Calculated properties

| Formula | Symmetry | Case | Theory | Result |
|---|---|---|---|---|
| B$_6$As$_5$N | P31m | - | DFT (PBEsol) | bulk modulus 162 GPa |
| InGa3AsBi3 | Amm2 | +1% biaxial strain in the (001) plane | DFT-LDA | energy relative to the unstrained cell 1.127 meV/atom; mean in-plane stress, positive in tension 0.645 GPa |